gaseous Hf(cyclo[NSiH2NHSiH2])Cl3; ωB97X-D3(BJ); dipole moment 3.44 D
amorphous AlOF, ligand transfer F* + Hacac → acac* + HF, which hands acac to a top Al atom (originally bonded to 4 F and 2 O), 1.39 nm² slab cell; transition-state theory on rev-vdW-DF2//r²SCAN+rVV10 (remark: r2SCAN+rVV10 missed its lab check on barriers; a higher saddle may lie on the way; a lower path may exist; one site of one small amorphous model; the barrier may be largely the molecule's release from another site; the starting site has a lower form); log10 of the rate constant of crossing the barrier in s⁻¹ (from the adsorbed state, 150 °C) -10.7; log10 of the rate constant of crossing the barrier in s⁻¹ (from the adsorbed state, 250 °C) -6.2; log10 of the rate constant of crossing the barrier in s⁻¹ (from the adsorbed state, 350 °C) -3.2
pair of neutral Ni and Bi atoms in vacuum, lowest unrestricted SCF solution located; scalar-relativistic r²SCAN; expectation value of S² (0.8 Å apart) 0.76; expectation value of S² (0.9 Å apart) 0.76; expectation value of S² (1 Å apart) 0.76; expectation value of S² (1.1 Å apart) 0.76; expectation value of S² (1.2 Å apart) 0.76; expectation value of S² (1.3 Å apart) 3.76
4H-SiC (P63mc, hexagonal), Li interstitial, in the lowest-energy configuration along its migration path; HSE06 (remark: a rival form or path lies close; not checked against measurements); lowest principal value of the elastic dipole (positive if it expands the crystal) (charge +1, Fermi level at the valence band top) 3.7 eV; middle principal value of the elastic dipole (positive if it expands the crystal) (charge +1, Fermi level at the valence band top) 8.2 eV; highest principal value of the elastic dipole (positive if it expands the crystal) (charge +1, Fermi level at the valence band top) 8.2 eV
complexation reaction [BiCl3(H2O)3] + Cl⁻ ⇌ [BiCl4(H2O)2]⁻ + H2O in aqueous solution; ωB97M-V/SMD//B3LYP-D4 with 12 explicit outer waters (remark: this method missed its lab check; the method's mean absolute error on like measurements is 1.8 log units); log10 of the binding constant at 25 °C 0.7; standard Gibbs energy of reaction at 25 °C -3.9 kJ/mol
decomposition of surface-bound CH2CHCC to surface-bound CHCHCC and hydrogen adatom on Ru(10-15); harmonic transition-state theory on r²SCAN+rVV10//rev-vdW-DF2 (remark: the same calculation in rev-vdW-DF2 missed its lab check on barriers); log10 of the forward rate constant in s⁻¹ (200 °C) 8.5; log10 of the forward rate constant in s⁻¹ (300 °C) 9.3; log10 of the forward rate constant in s⁻¹ (400 °C) 9.9; log10 of the backward rate constant in s⁻¹ (300 °C, per site at unit coverages) 7.6
amorphous In-Ga-Zn-O (In:Ga:Zn = 5:1:3), O atom (bonded to 1 In and 2 Zn at 1.99 to 2.04 Å), quenched, defect-free, sample ID 2; r²SCAN with semicore states (remark: such values missed their lab check; a learned potential made the glass); quadrupole coupling C_Q of ¹⁷O -4.96 MHz
alpha-quartz SiO2 (P3221), As on Si's site next to N on O's site, charge +1, spin 1/2, about C1 symmetry, nucleus: Si with 3 O at 1.59 to 1.60 Å and 1 N at 1.76 Å, 1.76 Å from the atom with the most spin; HSE06 (remark: the isotropic part lacks core polarization); principal ²⁹Si hyperfine value (smallest in size) 30.8 MHz; principal ²⁹Si hyperfine value (middle in size) 31.4 MHz; principal ²⁹Si hyperfine value (largest in size) 31.7 MHz
reactant complex for gas-phase abstraction from RhCl(PF3)2 by SiCl3 to give Rh(PF3)2 and SiCl4, S = 1/2; PW6B95-D3(BJ)//ωB97X-D3(BJ) (remark: not checked against measurements); enthalpy at 298 K relative to the separated reactants -185.5 kJ/mol
amorphous Ga2O3, O atom (bonded to 2 Ga; 3.69 Å from the defect) at interstitial H (charge -1; as a hydroxyl; nearest metals Ga at 2.4 Å, Ga at 2.5 Å, Ga at 2.5 Å, Ga at 2.6 Å and Ga at 2.7 Å); HSE06 on r²SCAN geometries (remark: such values missed their lab check; a learned potential made the glass; metals trap two of the electrons, and in HSE06 such forms are almost never as stable as charge +1; includes a lasting rearrangement of the glass); quadrupole coupling C_Q of ¹⁷O 4.97 MHz
hydroxylated (-111) surface of monoclinic HfO2 with 2.3 terminal and 2.3 bridging OH groups per nm², N atom (in C12H30HfN3; bonded to 2 C and Hf) of the adsorbed product of the step O-H* + Hf(NEt2)4 → O-Hf(NEt2)3* + HNEt2, areal coverage of 0.76 per square nanometer; PBEsol ΔSCF on r²SCAN+rVV10 geometries (remark: not checked against measurements; the product may have lower forms); core-level N 1s binding-energy shift (relative to N bonded to 2 C and Hf in gaseous Hf(NEt2)4) -0.08 eV
H/Si(100)-(2×1) (1 H per dimer atom) vs a-SiO2 (OH density 4.1 nm⁻²), initial uptake of SiH2I2 with no inhibitor, at 10 Pa precursor; transition-state theory on HSE06-D3(BJ)//r²SCAN+rVV10 (no better than guessing on published processes) (remark: r2SCAN+rVV10 missed its lab check on sticking probabilities; first steps on ideal surfaces, not a film's selectivity; one patch of a glass that a learned potential made; the limits are for a further step that takes 1 s or no time; the slab has a lower form; this approach missed its lab check on selectivity; uptake on H-terminated Si is rough); lower limit of log10 of the uptake rate on H-terminated Si over that on SiO2 (250 °C) -7.1; lower limit of log10 of the uptake rate on H-terminated Si over that on SiO2 (400 °C) -5.3; lower limit of log10 of the uptake rate on H-terminated Si over that on SiO2 (550 °C) -4.1; upper limit of log10 of the uptake rate on H-terminated Si over that on SiO2 (250 °C) -5.2; upper limit of log10 of the uptake rate on H-terminated Si over that on SiO2 (400 °C) -3.8; upper limit of log10 of the uptake rate on H-terminated Si over that on SiO2 (550 °C) -2.8
Zr-O cleavage reaction in the wet etch of Zr silicate by aqueous OH⁻ (model cluster Zr(OH)3-OSi(OH)3), reactants plus 3 explicit H2O, etchant conc. 1 M, hydrolysis route; PBE0-D3(BJ)/SMD//B3LYP-D4 (remark: this method missed its lab check; the change with temperature is unreliable; the metal has fewer neighbors than in many solids, so may react far more easily than its film; the metal may hold too few waters; ωB97M-V's barriers on metals are below measured ones; forms with a further bridge, which can be much lower, were left out); log10 of the Eyring rate per bond in s⁻¹ (80 °C, 1 mol/L of etchant) 6.8
dissociation of adsorbed CH3N into CH3* and N* on Si-terminated NiSi2(111); r²SCAN+rVV10//rev-vdW-DF2 (remark: not checked against measurements); reaction energy (each species adsorbed separately) -0.21 eV
the gas-phase dissociative ionization e⁻ + GeClI → GeCl⁺ + I + 2 e⁻; ωB97M-V//ωB97X-D3(BJ) (remark: not checked against measurements); thermochemical threshold energy at 0 K 9.96 eV
the 180° domain wall on (010) in polar orthorhombic (Pca21) ZrO2, with the tetragonal pattern kept and the polar layers in register, strained across the polar axis by 0% along a and -3% along b; r2SCAN (remark: not checked against measurements); wall energy 386.9 mJ/m²; barrier for the whole wall to move one step (with oxygen staying in its cation tetrahedron) 20.2 mJ/m²; change in polarization across the wall (with oxygen staying in its cation tetrahedron) 116.6 μC/cm²
free-standing θ-Al2O3(100) slab (C2/m) with 2 cation layers, hkl relative to a 11.8 Å × 2.9 Å × 5.6 Å cell, unpassivated; LDA on r²SCAN+rVV10 geometries (remark: not checked against measurements); surface energy (mean of both faces) 0.87 J/m²; energy relative to the bulk α (corundum, R-3c) phase 569.9 meV per cation; energy of the crystal that it was cut from relative to the bulk α (corundum, R-3c) phase 127.8 meV per cation; magnitude of the difference between its faces' vacuum levels 0.01 eV
the reaction SiClI3* → SiI3* + Cl* on Ni/Si-terminated NiSi(111); optB88-vdW//rev-vdW-DF2 (remark: not checked against measurements); reaction energy (each species adsorbed separately) -1.71 eV
clean Mo(110) surface, C atom (in C2H6Al; bonded to 3 H and Al, and to Mo of the surface) of the adsorbed product of the step AlMe3 → AlMe2* + Me*, areal coverage of 0.89 per square nanometer; r²SCAN ΔSCF on r²SCAN+rVV10 geometries (remark: not checked against measurements; the product may have lower forms); core-level C 1s binding-energy shift (relative to C bonded to 3 H and Al in gaseous AlMe3, after adding the adsorbate-free surface's work function) -1.37 eV; initial-state part of the C 1s shift (relative to C bonded to 3 H and Al in gaseous AlMe3, after adding the adsorbate-free surface's work function) 1.76 eV; final-state (screening) part of the C 1s shift (relative to C bonded to 3 H and Al in gaseous AlMe3, after adding the adsorbate-free surface's work function) -3.13 eV
dissociative ionization of gaseous CoBr(CO) into Co(CO) + Br⁺ + 2 e⁻ by electron impact; r²SCAN-D4//ωB97X-D3(BJ) (remark: not checked against measurements); thermochemical threshold energy at 0 K 15.95 eV
Al (Fm-3m), N-N pair (interstitial N), 108-site supercell, 2.84 Å apart, sharing 1 host neighbour, each N beside 4 Al; r2SCAN; change in the relaxation volume on pairing -0.2 Å³; largest displacement of a host atom 0.17 Å; Bader charge of N -2.46 e; shortest N-Al distance 1.85 Å
V_O+2H complex in a-InGaZnO (In:Ga:Zn = 3:1:2), sample of 7 electron-trapping sites, Fermi energy at the conduction band edge; HSE06 (relaxed in HSE06) (remark: a learned potential made the glass; not checked against measurements); share of sites whose stable charge is +2 100 %
ZnInGaO4 (R3m), Y on In's site, ordered model, neutral, 1e20 defects/cm³; HSE06 (partly with r²SCAN force constants) + T-matrix and Boltzmann transport (remark: the same calculation in r2SCAN missed its lab check; the real, disordered material conducts heat much less well); mean phonon-defect scattering rate from the mass change alone (0.5 THz) 0.00073 ns⁻¹; mean phonon-defect scattering rate from the mass change alone (1 THz) 0.011 ns⁻¹; mean phonon-defect scattering rate from the mass change alone (1.5 THz) 0.064 ns⁻¹; mean phonon-defect scattering rate from the mass change alone (2 THz) 0.19 ns⁻¹; mean phonon-defect scattering rate from the mass change alone (3 THz) 9.8 ns⁻¹; mean phonon-defect scattering rate from the mass change alone (4 THz) 4.4 ns⁻¹
Al1 Ru1 (Pm-3m, cubic), random distribution of Al on the Ru sublattice, 2.8 defects per 100 lattice sites, i.e. 6% of the Ru sublattice; LDA on PBEsol geometries; density of states at the Fermi level 0.71 states/(eV atom)
pair of neutral Mo and Rh atoms in vacuum, ΔE = E_pair − ΣE_atom, lowest electronic state identified; scalar-relativistic ωB97M-V (remark: not checked against measurements); interaction energy (0.7 Å apart) 916.4 eV; interaction energy (0.8 Å apart) 534.8 eV; interaction energy (0.9 Å apart) 311.8 eV; interaction energy (1 Å apart) 184.9 eV; interaction energy (1.1 Å apart) 110.6 eV; interaction energy (1.2 Å apart) 65.72 eV
single Ga atom on free-standing graphene with a double vacancy in its 555-777 reconstruction; RPBE on r²SCAN+rVV10 geometries (remark: the same calculation in r2SCAN+rVV10 missed its lab check); binding energy (at its deepest site, against the free atom, positive if bound) 1.82 eV; energy relative to the free atom (at the transition state for passing through) 3.90 eV; energy relative to an adatom on the pristine sheet (at its deepest site) -1.34 eV; energy relative to an adatom on the pristine sheet (at the transition state for passing through) 4.38 eV
monoclinic HfO2(001) between Ti3AlC(001) electrodes, mean line of the regular C atoms inside the electrode in a stack; LAK ΔSCF on r²SCAN geometries (remark: one small model of the interface); core-level C 1s binding energy (from the Fermi level, calibrated to one measured line) 282.00 eV
clean Si(001)-(2×1) surface, band of the scissor of SiH2 bonded to C and Si (mixed with the antisymmetric deformation of SiH3 bonded to Si; one mode per cell) at the reacting site after the step Si2H6(g) → Si2H5* + H* (at the two atoms of one dimer (bare Si and bare C)), 2.4 nm² per periodic cell; PBEsol (remark: not checked against measurements; the product may have lower forms; rough, from few k-points); infrared intensity (per cell, summed over both in-plane directions) 0.5 km/mol
aqueous half-reaction [CrF4(H2O)2]⁻ + e⁻ ⇌ [CrF4]²⁻ + 2 H2O; ωB97M-V/SMD//B3LYP-D4 with no outer waters and a literature proton hydration energy (remark: this method missed its lab check; the method's mean absolute error on like measurements is 0.49 V); standard reduction potential vs SHE -1.10 V
the reaction SiBr2(CH3)2* → SiBr(CH3)2* + Br* on W(110); harmonic transition-state theory on optB88-vdW//rev-vdW-DF2 (remark: the same calculation in rev-vdW-DF2 missed its lab check on barriers; the barrier may be too low, as DFT didn't follow the whole path); log10 of the forward rate constant in s⁻¹ (200 °C) 9.2; log10 of the forward rate constant in s⁻¹ (300 °C) 9.8; log10 of the forward rate constant in s⁻¹ (400 °C) 10.2; log10 of the backward rate constant in s⁻¹ (300 °C, per site at unit coverages) 9.4; log10 of the reaction probability per collision from the gas (300 °C) 0.0
Pd2 Si1 (P-62m, hexagonal), interstitial N diffusion, at the highest saddle for diffusion along [001], N next to 1 Si and 2 Pd, host Si displaced off the lattice sites; r2SCAN (remark: rough, from a coarse k-mesh); relaxation volume 13.5 Å³
antiperovskite Sc3InC (Pm-3m), r2SCAN structure; r²SCAN+SOC + Boltzmann transport with a constant mean free path (remark: the same calculation in r2SCAN missed its lab check; its Fermi surface is small, so slight doping could change this greatly); ordinary weak-field Hall coefficient at 295 K (negative if electron-like) -157 ×10⁻¹⁰ m³/C